With r2SCAN+rVV10, we obtain for Sn$_3$TeSe$_8$ (space group R$\bar{3}$m) (at 300 K) a 100 × F$_{cubic}$/F$_{harmonic}$ at classical thermal displacements of 18, a Γ$_{4ph}$ as a percentage of Γ$_{total}$ for heat-carrying phonons of 5 and a percentage of lattice thermal conductivity from wave-like tunnelling of 6.
Calculations on BaZrSi2O7 (space group P21/c) (at 600 K) with DFT (r2SCAN) yield a 100 × F$_{cubic}$/F$_{harmonic}$ at classical thermal displacements of 19, a Γ$_{4ph}$ as a percentage of Γ$_{total}$ for heat-carrying phonons of 13 and a percentage of lattice thermal conductivity from wave-like tunnelling of 31.
With r2SCAN+rVV10, we obtain for KLiThSe3 (space group Cmcm) (at 300 K) a 100 × F$_{cubic}$/F$_{harmonic}$ at classical thermal displacements of 22, a Γ$_{4ph}$ as a percentage of Γ$_{total}$ for heat-carrying phonons of 16 and a percentage of lattice thermal conductivity from wave-like tunnelling of 6.
Calculations on In3AlN4 (space group Cm) (at 300 K) with DFT (r2SCAN) yield a 100 × F$_{cubic}$/F$_{harmonic}$ at classical thermal displacements of 16, a Γ$_{4ph}$ as a percentage of Γ$_{total}$ for heat-carrying phonons of 6 and a percentage of lattice thermal conductivity from wave-like tunnelling of 0.00.
Calculations on Na$_4$B$_2$O$_5$ (space group C2/c) (at 300 K) with DFT (r2SCAN) yield a 100 × F$_{cubic}$/F$_{harmonic}$ at classical thermal displacements of 15, a Γ$_{4ph}$ as a percentage of Γ$_{total}$ for heat-carrying phonons of 20 and a percentage of lattice thermal conductivity from wave-like tunnelling of 32.
Calculations on D022 NbNi$_3$ (at 600 K) with DFT (r2SCAN) yield a 100 × F$_{cubic}$/F$_{harmonic}$ at classical thermal displacements of 19, a Γ$_{4ph}$ as a percentage of Γ$_{total}$ for heat-carrying phonons of 25 and a percentage of lattice thermal conductivity from wave-like tunnelling of 3.
With DFT (r2SCAN), we obtain for cristobalite-type germanium(IV) oxide (space group P4$_1$2$_1$2) (at 600 K) a 100 × F$_{cubic}$/F$_{harmonic}$ at classical thermal displacements of 21, a Γ$_{4ph}$ as a percentage of Γ$_{total}$ for heat-carrying phonons of 49 and a percentage of lattice thermal conductivity from wave-like tunnelling of 21.
Calculations on rhombohedral tetraaluminium tricarbide (at 600 K) with DFT (r2SCAN) yield a 100 × F$_{cubic}$/F$_{harmonic}$ at classical thermal displacements of 18, a Γ$_{4ph}$ as a percentage of Γ$_{total}$ for heat-carrying phonons of 9 and a percentage of lattice thermal conductivity from wave-like tunnelling of 4.
With r2SCAN+U, we obtain for MnGaAlO4 (space group Cmcm) (at 600 K) a 100 × F$_{cubic}$/F$_{harmonic}$ at classical thermal displacements of 23, a Γ$_{4ph}$ as a percentage of Γ$_{total}$ for heat-carrying phonons of 11 and a percentage of lattice thermal conductivity from wave-like tunnelling of 8.
With DFT (r2SCAN), we obtain for Nb21S8 (space group I4/m) (at 600 K) a 100 × F$_{cubic}$/F$_{harmonic}$ at classical thermal displacements of 21, a Γ$_{4ph}$ as a percentage of Γ$_{total}$ for heat-carrying phonons of 8 and a percentage of lattice thermal conductivity from wave-like tunnelling of 8.
With DFT (r2SCAN), we obtain for InGa$_2$AlO$_6$ (space group C2/c) (at 300 K) a 100 × F$_{cubic}$/F$_{harmonic}$ at classical thermal displacements of 14, a Γ$_{4ph}$ as a percentage of Γ$_{total}$ for heat-carrying phonons of 4 and a percentage of lattice thermal conductivity from wave-like tunnelling of 3.
Calculations on KGd$_2$CuS$_4$ (space group Cmcm) (at 300 K) with DFT (r2SCAN) yield a 100 × F$_{cubic}$/F$_{harmonic}$ at classical thermal displacements of 20, a Γ$_{4ph}$ as a percentage of Γ$_{total}$ for heat-carrying phonons of 13 and a percentage of lattice thermal conductivity from wave-like tunnelling of 5.